compound	space group	functional	result
Au3TaSe4	P-43m	r2SCAN+rVV10	ρ 8.31 g/cm^3; ΔE vs. competing phases 112 meV per atom; cohesive energy per atom 4.11 eV per atom
Pb2S	C2/m	r2SCAN+rVV10	average volume per atom 28 Å³ per atom